Computed values

crystal & space group & system & functional & remark & result \\
\hline
Mg4AuCu & I422 & - & HSE06 hybrid DFT & - & computed energy gap 0.00 eV \\
SrAl2O4 & C2 & - & r2SCAN meta-GGA & without LO-TO splitting & maximum zone-center phonon frequency (no LO-TO splitting) 924 cm⁻¹ \\
HfCuSn & P63mc & - & r2SCAN+SOC & - & cell volume per atom 18.3 Å^3/atom \\
hexagonal Ni$_3$Ti$_3$GeSi$_2$ & #189 & - & GGA-PBEsol & - & bulk modulus K 182 GPa \\
tetragonal Zn$_2$Mg$_6$N & #123 & - & r2SCAN meta-GGA & - & density of states within about 0.2 eV of the Fermi energy 0.270 states/eV per atom \\
TaAu5 & C2/m & - & r2SCAN+rVV10 & - & formation energy from the elements 0.02 eV per atom \\
hexagonal InPd$_2$Au$_3$ & #187 & - & GGA-PBEsol & - & elastic modulus C$_{33}$ 274.0 GPa; elastic modulus C$_{44}$ 47.88 GPa; unscreened plasma energy averaged over polarisation directions 6.458 eV; in-plane Drude plasma frequency 6.756 eV; intraband plasma frequency ω$_p$ (E ∥ c) 5.816 eV; mean ρ$_0$ × λ over crystal directions 10.59 10⁻¹⁶ Ω m² \\
trigonal K$_2$RbI$_3$ & #164 & - & vdW-DF2 & - & formation energy from the elements -1.83 eV per atom \\
monoclinic TiNbZr$_2$Si$_4$ & #6 & - & DFT-LDA & - & density of states within about 0.2 eV of the Fermi energy 0.450 states/eV per atom \\
TiTa2C3 & Immm & - & DFT-LDA & - & cell volume per atom 10.5 Å^3/atom \\
triclinic Ti$_2$Sr$_2$Ba$_2$Te$_3$Se$_5$ & #1 & - & HSE06 hybrid DFT & - & cell volume per atom 33.9 Å^3/atom \\
tetragonal GaIn$_3$As$_4$ & #115 & - & GGA-PBEsol & - & cell volume per atom 26.8 Å^3/atom \\
monoclinic Ag$_2$CuGd$_3$O$_6$ & #12 & - & HSE06 hybrid DFT & - & formation energy from the elements -2.30 eV per atom \\
tetragonal V$_3$NbTi$_4$Si$_4$ & #121 & - & AM05 & doubtful: it includes the strain energy of another functional's geometry & formation energy from the elements -0.69 eV per atom \\
CsKLi2ZrTe4 & P2 & - & HSE06 hybrid DFT & - & computed min. direct gap 2.472 eV; hole effective mass (harmonic mean over directions) 0.708 m₀; arithmetic mean of the Voigt and Reuss shear moduli 5.88 GPa; Hill-averaged Young's modulus 15.10 GPa; Voigt-Reuss-Hill Poisson ratio ν$_{VRH}$ 0.284; longitudinal sound speed in the polycrystalline material 2.240 km/s \\
triclinic Au$_2$InAsS$_4$ & #1 & on the lattice of InAu2AsSe4 & GGA-PBEsol & - & ε(0) 12.3 \\
triclinic SnZrNbWS$_8$ & #2 & - & GGA-PBEsol & without LO-TO splitting & maximum zone-center phonon frequency (no LO-TO splitting) 353 cm⁻¹ \\
tetragonal SnPb$_6$Se$_7$ & #139 & - & r2SCAN meta-GGA & - & cell volume per atom 29.2 Å^3/atom \\
MnFe2Zn4 & R-3m & - & MACE-MPA-0 (machine-learned potential) & without LO-TO splitting & maximum zone-center phonon frequency (no LO-TO splitting) 213 cm⁻¹ \\
monoclinic InGa$_2$SbTe$_6$ & #8 & - & HSE06+D3(BJ) & - & computed min. direct gap 0.912 eV \\
monoclinic Au$_4$Ca$_3$SrAs$_4$ & #12 & - & SevenNet-l3i5 (machine-learned potential) & doubtful: the cell and its end members may not have kept one structure & mixing energy relative to SrAuAs and CaAuAs in the P63/mmc structure 1.379 meV per atom \\
trigonal NbTaSi$_2$C$_4$ & #156 & -4.5% biaxial strain in the (10-10) plane & GGA-PBEsol & without LO-TO splitting & maximum zone-center phonon frequency (no LO-TO splitting) 811 cm⁻¹ \\
ZrTiRuN3 & P312 & - & GGA-PBEsol & doubtful & ρ(300 K) 140.3 μΩ cm \\
AgAuBi2O4 & C2/m & - & r2SCAN meta-GGA & - & electron band mass 0.36 m₀ \\